Calculated properties

crystal, method, remark, log10 of the upper-bound first-order rate constant (s⁻¹) in the high-pressure limit at 200 °C, log10 of the upper-bound first-order rate constant (s⁻¹) in the high-pressure limit at 300 °C, log10 of the upper-bound first-order rate constant (s⁻¹) in the high-pressure limit at 400 °C
gas-phase reaction BiCl2(OtBu) → BiCl2 + OtBu, a collision-limit estimate on ωB97M(2)//PBE0-D3(BJ), not checked against measurements, -9.8, -4.7, -1.1